Calculated properties

compound, symmetry, case, theory, remark, result
addition channel of the gas-phase MoO2Br2 + HI reaction leading to MoO(OH)Br2I, -, -, transition-state theory with Eckart tunneling on PBE0-D3(BJ)//ωB97X-D3(BJ), "not checked against measurements; part of the path wasn't followed, so the barrier may be higher; may be far slower at low pressure", "log10 of the rate constant in cm³ molecule⁻¹ s⁻¹ (100 °C, high-pressure limit) -20.5; log10 of the rate constant in cm³ molecule⁻¹ s⁻¹ (200 °C, high-pressure limit) -19.1; log10 of the rate constant in cm³ molecule⁻¹ s⁻¹ (300 °C, high-pressure limit) -18.2; log10 of the rate constant in cm³ molecule⁻¹ s⁻¹ (400 °C, high-pressure limit) -17.5"
gas-phase oxidative addition Ru(cymene) + SiH2Cl2 → RuH(SiHCl2)(cymene), -, cymene: p-cymene, collision theory for hard spheres 5 Å across, "not checked against measurements; no saddle was found, and the real rate may be far lower; needs a change of spin, so may be far slower; may be far slower at low pressure", "log10 of an upper bound on the rate constant in cm³ molecule⁻¹ s⁻¹ (100 °C, singlet path, high-pressure limit) -9.6; log10 of an upper bound on the rate constant in cm³ molecule⁻¹ s⁻¹ (200 °C, singlet path, high-pressure limit) -9.5; log10 of an upper bound on the rate constant in cm³ molecule⁻¹ s⁻¹ (300 °C, singlet path, high-pressure limit) -9.5; log10 of an upper bound on the rate constant in cm³ molecule⁻¹ s⁻¹ (400 °C, singlet path, high-pressure limit) -9.5"
"InGaZnO4 (amorphous, low density, 5.24 g/cm³)", -, "O atom (neighbours Ga at 1.81 Å (which has 4 O), Zn at 1.93 Å (4 O), Zn at 1.95 Å (4 O)), defect-free, quenched sample 5", r²SCAN, not checked against measurements; a learned potential made the glass, initial-state O 1s binding-energy shift (relative to its element's mean in the defect-free film) -0.76 eV
gaseous ReO(NH2), -, name: amidooxorhenium, ωB97M-V//ωB97X-D3(BJ), "the singlet is spin-contaminated, so the true gap is probably about twice this", electronic energy of the singlet relative to the triplet 0.33 eV
clean TiN(100), -, "etch step *Ti + *NH2 + HCl(g) → *Ti-Cl + NH3(g) (HCl turning NH2 into NH3; once the site has reacted with 2 HCl), 1.16 nm² cell", r2SCAN+rVV10, not checked against measurements; a better way to the gas may need less, desorption energy of the gaseous product 1.47 eV
vitreous Hf2Si2O5N2, -, "reaction Si-O + H2O → Si-OH + H-O of one molecule with one Si-O bond, at one 1.59 Å bond picked as typical, with the attacked Si bonded to 3 O and 1 N, and the leaving O to 2 Si at an angle of 171° to the bond", r2SCAN+rVV10, "barely checked against measurements; a learned potential made the glass; other bonds change too; probably about 0.2 eV too low, to judge by coupled cluster on molecules; the search is unsure in glasses with a metal; the highest of 2 saddles; includes the molecule's move from another atom, where it may react more easily; the attacked bond doesn't fully break; a higher saddle may lie on the way", activation barrier (from the molecule's lowest state beside the bond) 2.82 eV
SiCl3OH(ads) → SiCl3(ads) + OH(ads) on hexagonal MoSi2(10-11) (Si termination), -, -, harmonic transition-state theory on rev-vdW-DF2, this method missed its lab check on barriers, "log10 of the forward rate constant in s⁻¹ (200 °C) 4.5; log10 of the forward rate constant in s⁻¹ (300 °C) 5.7; log10 of the forward rate constant in s⁻¹ (400 °C) 6.6; log10 of the backward rate constant in s⁻¹ (300 °C, per site at unit coverages) 3.3; log10 of the reaction probability per collision from the gas (300 °C) -6.5"
initially clean Mo(100) after adsorption of 15.2 S atoms per nm², -, "reaction S(g) → S(surface), 0.79 nm² cell", r2SCAN+rVV10, "this method missed its lab check; a rebuilt layer, which a real surface needn't reach; r2SCAN+rVV10's magnetism here may be an artefact", mean reaction energy (from zero up to this coverage) -5.42 eV
gas-phase dissociative electron attachment e⁻ + Rh(Me-amd)(C2H4)2 → Rh(C2H4)2 + Me-amd⁻, -, "Me-amd: N,N'-dimethylacetamidinato", PBE0-D3(BJ)//ωB97X-D3(BJ), not checked against measurements, thermochemical threshold energy at 0 K 1.56 eV
"Zn-doped, O-deficient tetragonal ZrO2 (P42/nmc) with Zn on 3.12% of cation sites and compensating vacancies on 1.56% of O sites", -, "clamped to the polar phase's (111) plane at +2% biaxial strain, in its own lowest orientation, one quasi-random Zr31ZnO63 cell", HSE06 on r2SCAN+rVV10 geometries, "not checked against measurements; the tetragonal cell is distorted, and is tetragonal only on average", calculated band gap (counting any defect levels) 5.43 eV
YRh3B2, P6/mmm, r2SCAN structure, r2SCAN + SOC + Boltzmann transport with a constant mean free path, the same calculation in r2SCAN missed its lab check; a component's sign depends on the scattering that is assumed; so anisotropic that a polycrystal's value can lie far from the mean, ordinary weak-field Hall coefficient at 295 K (negative if electron-like) (field along a) 1.29 ×10⁻¹⁰ m³/C; ordinary weak-field Hall coefficient at 295 K (negative if electron-like) (field along c) 0.043 ×10⁻¹⁰ m³/C; ordinary weak-field Hall coefficient at 295 K (negative if electron-like) (averaged over directions) 0.873 ×10⁻¹⁰ m³/C
gaseous MoI4, -, 10 Pa in 100 Pa of N2, ωB97M-V//PBE0-D3(BJ), not checked against measurements; a ground state's spin is unsure, log10 of the equilibrium fraction of formula units that are monomers (100 °C) 0.0; log10 of the equilibrium fraction of formula units that are monomers (200 °C) 0.0; log10 of the equilibrium fraction of formula units that are monomers (300 °C) 0.0; log10 of the equilibrium fraction of formula units that are monomers (400 °C) 0.0